First-principles data

TiCu2Al in P4/mmm, tetragonal was studied in r2SCAN meta-GGA, where its resistivity at 300 K equals 28 μΩ cm.

Within r2SCAN meta-GGA, LiAg4H5 in I4/m, tetragonal (constrained to the LiAg4F5 lattice) is found to have a lowest optical phonon at the zone centre (negative if imaginary) of -600.9 cm⁻¹.

Within DFT (PBEsol), Zr2NbIr2 in Immm (remark: without LO-TO splitting) is found to have a highest zone-center phonon of 237 cm-1.

Within HSE06 hybrid DFT, SrCaHgF6 in Imm2 is found to have a theoretical band gap of 5.1 eV.

Within AM05, Bi2O2S in P-3m1, trigonal (biaxial ε∥ = -2%, (0001) plane) is found to have an energy relative to the unstrained cell of 7.426 meV/atom and a mean in-plane stress, positive in tension of -3.240 GPa.

Fe2Pt2Ga in C2/m, monoclinic was studied in optB86b-vdW, where its theoretical band gap equals 0.0 eV.

OsP4 in C2221 was studied in LAK, where its hole mass (harmonic mean over directions) equals 0.408 m_e.

Within r2SCAN meta-GGA, Na8Se3O in Pm-3m is found to have a volume of 23 Å³/atom.